Simulation summary

1. monoclinic WMoS3Se (C2/m), isolated sheet, thickness of 3 layers: rVV10 cleavage energy 0.5 J/m²
2. tetragonal Pb10Mg2Te5Se6S (I4mm): N12 (remark: doubtful: it includes the strain energy of another functional's geometry) formation energy from the elements -0.4 eV per atom
3. ScW5 (C2/m): r²SCAN ρ 16.21 g/cm³, ⟨dNN⟩ 2.725 Å, a-axis length 10.20 Å, unit-cell parameter b 3.181 Å, unit-cell parameter c 6.425 Å, β (conventional cell) 108.6 degrees
4. Mg3Y2Si3N8 (Pm), neutral N vacancy (site 1 of 6), 32-atom cell, from the pure elements: PBEsol E_form 2.9 eV
5. tetragonal Mg2AgAlS4 (I-42m): HSE06 calculated widest band gap in the vicinity of the Fermi level 3.523 eV, calculated energy of the lowest unoccupied state relative to the highest occupied state 3.523 eV
6. cubic K2NbSnO6 (Fm-3m), substitutional Ta on the Nb site (Ta_Nb), 1 out of 4: PBEsol energy of substitution -0.7 eV
7. Ti2Ta5Nb (I4/mmm), neutral Ta-on-Nb antisite, 32-atom cell: HSE06 electronic DOS in a window of about ±0.4 eV centered on the Fermi energy 1.213 states/eV per atom
8. Pd2Au8Ag, (110)-cut slab, thickness ≈ 8 Å, indices referred to the ordered cell: HSE06 E_vac − EF 4.9 eV
9. W3VS4Se4 (P3m1), neutral W vacancy (next to 6 Se), 36-atom cell, from the pure elements: HSE06+D3(BJ) (remark: doubtful: it includes the strain energy of another functional's geometry) E_form 6.2 eV
10. τ-MnAl (P4/mmm), substitutional Ge on the Al site (Ge_Al), 1 out of 16: r²SCAN+rVV10 electronic DOS in a window of about ±0.4 eV centered on the Fermi energy 0.501 states/eV per atom, spin polarization P close to the Fermi level -37.67 %, largest atomic spin magnetic moment 2.894 Bohr magnetons
11. tetragonal Li2InSbSe4 (I-4m2): MACE-MPA-0 (machine-learned potential) formation energy from the elements -0.7 eV per atom
12. AuCu5Sn4Bi2 (P3m1): HSE06 electronic DOS in a window of about ±0.4 eV centered on the Fermi energy 0.351 states/eV per atom
13. tetragonal Ni2HfGe2 (I4/mmm), (100) surface, thickness t = 7.6 Å: r²SCAN+rVV10 surface energy per unit area 2.2 J/m²
14. ScGeSe (P4/nmm), (100) surface, 5.5 Å film: PET-OMat-S (machine-learned potential) surface energy per unit area 1.1 J/m²
15. tetragonal ScAgSe2 (P-42_1m): HSE06 calculated widest band gap in the vicinity of the Fermi level 1.400 eV, calculated energy of the lowest unoccupied state relative to the highest occupied state 1.400 eV
16. orthorhombic MgGeP2 (Fdd2): r²SCAN atomic volume 22 A^3/atom